First-principles data

Q: What does BEEF-vdW on rescaled rev-vdW-DF2 geometries give for Pd in place of one Si atom 4.6 Å below the Si-terminated NiSi2(111) surface (remark: the same calculation in rev-vdW-DF2 missed its lab check on pure metals)?
A: The substitution energy (Pd taken from solid Pd, Si returned to solid Si) is -0.50 eV.